DFT results

O adatom on free-standing phosphorene was studied in hybrid DFT (HSE06) (remark: not checked against measurements), where its binding energy of the free neutral atom to the sheet (positive if bound) equals 4.71 eV. Within PBEsol on rescaled r2SCAN geometries, a freestanding 0.69-nm-thick (11-20)-oriented thin film of osmium (P63/mmc, #194) (5 atomic layers, 300 K, current along [1-100]) (remark: not checked against measurements) is found to have a ballistic conductance per width of 8.66 G₀/nm, a ballistic conductance per cross-sectional area of 0.983 ×10¹⁵ S/m², a ratio to the bulk's ballistic conductance per area of 0.865 and a ratio to the bulk's conductivity (at the same constant relaxation time) of 0.342. the third intermediate in the aqueous cleavage of the Sn-O bond of Sn(CH3)(OH)2-OSn(OH)2CH3 (a cluster model of a tin-oxo resist) by HF (3 further explicit waters, etchant at 1 mol/L, a path on which the metal first binds the new group; at this point: with the bond whole and a new group other than water on the metal) was studied in ωB97M-V/SMD//B3LYP-D4, where its Sn-O Wiberg bond order (bond to the leaving group) equals 0.22, its intrinsic atomic orbital charge on the central Sn equals 1.90 e, its intrinsic atomic orbital charge on the leaving O equals -0.71 e and its Sn-F Wiberg bond order (new bond) equals 0.45. the gas-phase EI fragmentation pathway AsF2Cl + e⁻ → AsF2 + Cl⁺ + 2e⁻ was studied in B2GP-PLYP-D3(BJ)//ωB97X-D3(BJ) (remark: not checked against measurements), where its thermochemical threshold energy at 0 K equals 16.29 eV. Within DFT (r2SCAN), an O atom (bonded to 2 In and 2 Zn; 3.09 Å from the defect) at an O vacancy holding one H (charge -1; as H on metal; the missing O was bonded to 2 In and 2 Zn; nearest metals Zn at 1.5 Å, In at 2.1 Å, In at 2.2 Å, Zn at 2.4 Å and In at 3.4 Å) in a-In–Ga–Zn–O with cation ratio In:Ga:Zn = 2:1:1 (remark: such values missed their lab check; a learned potential made the glass; it may ionize in a larger cell; metals trap two of the electrons, and in HSE06 such forms are almost never as stable as charge +1) is found to have a quadrupole coupling C_Q of ¹⁷O of -2.18 MHz and a field-gradient asymmetry η of 0.77. An O atom (bonded to 1 In, 1 Ga and 2 Zn; 2.79 Å from the defect) at interstitial H (charge -1; as H on metal; nearest metals Zn at 1.5 Å, Zn at 1.9 Å, Zn at 2.3 Å, In at 2.7 Å and Zn at 3.3 Å) in a-In–Ga–Zn–O with cation ratio In:Ga:Zn = 2:1:2 was studied in LAK on r2SCAN geometries (remark: such values missed their lab check; a learned potential made the glass; usually not the lowest form at this charge; includes a lasting rearrangement of the glass), where its quadrupole coupling C_Q of ¹⁷O equals -2.72 MHz. the gas-phase dissociative ionization e⁻ + BCl(OtBu) → BCl⁺ + OtBu + 2 e⁻ was studied in r2SCAN-D4//ωB97X-D3(BJ) (remark: not checked against measurements), where its thermochemical threshold energy at 0 K equals 13.98 eV. Within r2SCAN+rVV10, 6-atom Sn cluster on α-cristobalite SiO2(101) with 4.9 F per 100 Å² (unreacted with the surface) (remark: this method missed its lab check; the flat form isn't level) is found to have an energy of the heaped or upright form less the flat-lying form of -1.55 eV.